Simulation summary

| formula | symmetry | case | functional | E<sub>vac</sub> − E<sub>VBM</sub> [eV] |
|---|---|---|---|---|
| MoSn<sub>4</sub>S<sub>10</sub> | C2/m, No. 12 | two-dimensional structure, 2 layers thick | HISS | 7.18 |
| ordered Ge<sub>0.4</sub>Si<sub>0.6</sub> | C2/c, No. 15 | (110) surface plane, d<sub>slab</sub> = 14.0 Å, hydrogen termination | MS-PBEl | 4.74 |
| Ba<sub>2</sub>Zn<sub>2</sub>SiSn | P-6m2, No. 187 | (11-20) surface plane, t<sub>film</sub> = 4.5 Å | HSE06 | 3.13 |
| YNbO<sub>4</sub> | P2/c, No. 13 | (010) surface plane, t<sub>film</sub> = 10.8 Å | LDA | 7.11 |